Q: What does SevenNet-l3i5 (machine-learned potential) give for TeMoO6 (P4mm, No. 99)?
A: The volume is 14.3 Å³ per atom.